amorphous SiO2/predominantly crystalline HfO2 with an oxide layer of 50% magnesium and 50% titanium was studied in r2SCAN with HSE06's opening (remark: a learned potential made the glass), where its calculated slab bandgap equals 4.166 eV.

P63/m Si3N4(11-20) on P212121 BaGeO3(001) was studied in r2SCAN+rVV10 with HSE06 band edges, where its valence band offset (film relative to the substrate) equals 2.74 eV and its conduction band offset (film relative to the substrate) equals 3.02 eV.

Within HSE, Nb in place of Ti at the interface of TiSi(111) on Si(001) (1.12×10¹⁴ per cm²) (remark: an idealized interface; the same calculation in r2SCAN failed its lab check) is found to have a segregation energy E_seg from the TiSi interior of -0.08 eV and a change in the conduction-band Schottky barrier with dopant segregation (doped − undoped) of -0.03 eV.

Within r²SCAN, VIr3/Si(110) is found to have an interfacial energy of -0.17 J/m2.

Within r2SCAN+rVV10, trigonal La2O3(0001) on hexagonal Ru(0001) (remark: this method missed its lab check) is found to have an out-of-plane static permittivity of the film's bulk crystal of 24.9 and a bulk high-frequency dielectric constant of the film material along the film normal of 4.42.

Within r2SCAN+rVV10, hexagonal Pr(0001) on orthorhombic Si2N2O(010) is found to have a shortest interatomic distance across the interface of 2.41 angstrom and a potential step due to the interface dipole of -0.93 eV.

orthorhombic YF3(111) on bcc Nb(110) was studied in r2SCAN+rVV10 (remark: this method missed its lab check), where its out-of-plane electronic dielectric constant of the film equals 2.57.

Within r2SCAN+rVV10 with HSE06 band edges, a tetragonal Ca2ZnN2(001)/tetragonal NiSi3P4(102) heterostructure is found to have a valence band offset (film relative to the substrate) of -0.11 eV and a conduction band offset (film relative to the substrate) of 0.57 eV.

Sr0.5Ca0.5HfO3/KTaO3 on KTaO3(001) was studied in a dielectric-dependent hybrid + SOC, where its valence band offset (first layer relative to the second layer) equals -0.210 eV, its calculated band gap of the first layer equals 6.439 eV and its calculated band gap of the second layer equals 3.775 eV.

an AgW electrode on amorphous HfO2 was studied in r2SCAN with HSE06 band edges (remark: a learned potential made the glass; doubtful), where its hole barrier height equals 3.925 eV.

TiGa3/Ga2AsP(110) was studied in r2SCAN with HSE06 band edges (remark: this method failed its lab check), where its electron barrier height equals 1.07 eV and its hole barrier height equals 0.74 eV.

Within r2SCAN+rVV10 with HSE06 band edges, a rock-salt LiH(100)/cubic ZnSe(100) heterostructure is found to have a valence band offset (film relative to the substrate) of -0.77 eV and a conduction band offset (film relative to the substrate) of 0.85 eV.

NiB/GaP(110) was studied in r²SCAN, where its interfacial energy equals 1.09 J/m2.

a tetragonal AgInS2(101)/tetragonal CuGaSe2(101) heterostructure, coincidence cell 2 was studied in r2SCAN+rVV10 with dielectric-dependent hybrid r2SCAN band edges (remark: not checked against measurements), where its valence band offset (film relative to the substrate) equals -0.86 eV and its conduction band offset (film relative to the substrate) equals -0.42 eV.

Within r2SCAN with HSE06 band edges, Sc3RuC4/diamond(110) (remark: this method failed its lab check) is found to have an electron barrier height of 4.19 eV and a hole barrier height of 1.11 eV.

Within r2SCAN+rVV10 with HSE06 band edges, C2/m Ga2O3(100) on P-4m2 InGaP2(100) [zincblende (110)] is found to have a valence band offset (film relative to the substrate) of -2.47 eV and a conduction band offset (film relative to the substrate) of -0.08 eV.

Within r2SCAN+rVV10, a tetragonal CdSnP2(100)/tetragonal CdGeAs2(100) heterostructure, coincidence cell 3 (remark: not checked against measurements) is found to have a valence band offset (film relative to the substrate) of -0.39 eV and a conduction band offset (film relative to the substrate) of 0.33 eV.

Within r2SCAN+rVV10 with HSE06 band edges, a cubic In2O3(110)/rhombohedral ZnTiO3(10-14) heterostructure is found to have a valence band offset (film relative to the substrate) of 0.34 eV and a conduction band offset (film relative to the substrate) of -1.82 eV.

cubic TiW(110) [bcc (110)] on perovskite KMgH3(110) was studied in r2SCAN+rVV10 (remark: this method failed a lab check: work of separation), where its work of separation W_sep equals 1.81 J/m2.

Within r2SCAN+rVV10, the 2D heterostructure WTe2/PtSSe is found to have an interlayer binding energy of 15.94 meV/Å², an interfacial distance of 3.694 angstrom and an interface dipole barrier of -0.119 eV.

TaAl3/GaAs(100) was studied in r²SCAN, where its interfacial energy equals 0.93 J/m2.

Within r2SCAN+rVV10, R-3m RbDyO2(0001) on I4/mmm Bi2O2Te(101) is found to have a work of separation W_sep of 0.27 J/m2, a shortest interatomic distance across the interface of 3.09 angstrom and a potential step due to the interface dipole of -1.90 eV.

Within r²SCAN, an AlSr electrode on amorphous ZrO2 (remark: a learned potential made the glass) is found to have a vacuum work function of the separated metal slab of 2.683 eV and an ideal work of separation with unrelaxed surfaces of 2.371 J/m2.

hexagonal Ti(10-10) on tetragonal BaTe2(100) was studied in r2SCAN+rVV10 (remark: this method failed a lab check: work of separation), where its work of separation W_sep equals 2.48 J/m2.

fluorine in an interstitial site at the Si(001)/SiO2 interface, abrupt-interface model (2D concentration of 1.69×10¹⁴ atoms per cm²) was studied in HSE (remark: another sort of site lies lower; an idealized interface; this method failed its lab check), where its energy of segregation from the silicon interior to the interface equals -1.34 eV.

Within r²SCAN, amorphous SiO2/largely crystalline HfO2 with a layer of Bi oxide (remark: a learned potential made the glass) is found to have a gate threshold voltage shift of -0.673 V, a change in thickness on adding the layer of 3.149 angstrom and a relative energy per cation (crystalline oxide = 0) of -0.387 eV.

O as an interstitial at the interface of CoSi2(001) on Si(001), sevenfold (1.69×10¹⁴ per cm²) was studied in r²SCAN (remark: another sort of site lies lower; a lone dopant may differ; an idealized interface; this method failed its lab check), where its Schottky barrier height for electrons, φ_Bn equals 0.52 eV and its Schottky barrier height for holes equals 0.25 eV.

Within r2SCAN+rVV10, orthorhombic PtSi(101) on hexagonal SrP(10-10) is found to have a shortest interatomic distance across the interface of 2.40 angstrom and a potential step due to the interface dipole of 2.48 eV.

I4/mmm Y2BiO2(103) on P-3m1 CaCd2As2(0001) was studied in r2SCAN+rVV10 (remark: this method failed a lab check: work of separation), where its work of separation W_sep equals 0.92 J/m2.

the HgxZn1−xTe (x = 0.0625)/ZnxCd1−xSe (x = 0.1875) heterojunction, (001) orientation, at the in-plane lattice constant of InP was studied in HSE06 + SOC, where its conduction band offset (second layer relative to the first layer) equals -1.330 eV, its valence band offset (first layer relative to the second layer) equals 0.977 eV, its calculated band gap of the first layer equals 1.811 eV and its calculated band gap of the second layer equals 1.458 eV.

Within dielectric-dependent PBE0, the 4H-SiC/amorphous Si0.7P0.3O2.15 interface (remark: a learned potential made the glass) is found to have a calculated E_g of the dielectric of 9.371 eV.

Within r2SCAN+rVV10, monoclinic NbSb2(001) on cubic SrTiO3(100) (remark: this method failed a lab check: work of separation) is found to have a work of separation W_sep of 1.95 J/m2.